Calculated properties

According to r²SCAN+rVV10, Bi3InS6 [R3m] has a free path beyond which half of the heat is carried at 300 K by the Boltzmann equation in r2SCAN of 19.0 nm, a mean lattice thermal conductivity with one isotope of each element at 300 K by the Boltzmann equation in r2SCAN of 1.46 W/(m K), a share of the heat-carrying phonons' scattering that is by four-phonon collisions at 300 K by the Boltzmann equation in r2SCAN of 13.9 % and a lattice thermal conductivity in its best direction at 300 K by the Boltzmann equation in r2SCAN of 1.92 W/(m K).
At the evGW0 level, half-Heusler LiMgSb [F-43m] shows a computed band gap of 2.2 eV.
According to r²SCAN+rVV10, Ge1 Sc2 Te4 [C2/m, #12] has a formation energy of -1.0 eV/atom.
According to anisotropic Eliashberg theory in PBEsol, Cs1 Hg4 Sr1 [P6/mmm, #191] has a superconducting temperature by anisotropic Eliashberg theory of 0.9 K.
At the r2SCAN level, Ge1 Nb2 [I4/mcm, #140] shows a bulk modulus of 189 GPa.
At the Boltzmann equation in r²SCAN+rVV10 level, ordered Mg0.5Zn0.5Se0.5S0.5 [P3m1, #156] shows a ratio of the best direction's lattice thermal conductivity to the worst's at 300 K by the Boltzmann equation in r2SCAN of 1.39, a lattice thermal conductivity in its worst direction at 300 K by the Boltzmann equation in r2SCAN of 13.65 W/(m K), a mean width of the phonons, as a share of their frequency, in r2SCAN with dispersion forces at 300 K of 1.0 % and a mean lattice thermal conductivity at 300 K by the Boltzmann equation in r2SCAN of 17.15 W/(m K).
At the r²SCAN's bands fitted to HSE06's (with spin-orbit coupling) level, Cu2 Ge1 Mg1 Te4 [I-42m, #121] shows a band gap of the bands used, in HSE06 with spin-orbit coupling of 0.79 eV.
According to HSE06, farringtonite Mg3(PO4)2 [P21/c] has a computed band gap of 7.1 eV.